First-principles data

Formula  Functional  Remark  d_NN(Co) at the step foot [Å]  Bader charge at the step's foot [e]  Magnitude of the Hirshfeld-partitioned spin moment at the step foot [μB]
a single Al adatom at a B step (with a triangular microfacet), with Co in every second site of its edge, of Al(111)  DFT (PBEsol)  the adatom is metastable, as it's lower once it enters or rearranges the surface; the adatom is partly embedded, or the surface buckles under it; the clean slab's structure differs between functionals; the added element's arrangement is assumed  2.30  0.56  0.00